compound & symmetry & functional & remark & magnetic moment [μB per atom] \\
\hline
NbVO4 & Cmmm & GGA-PBEsol & not the ground state & 0.00 \\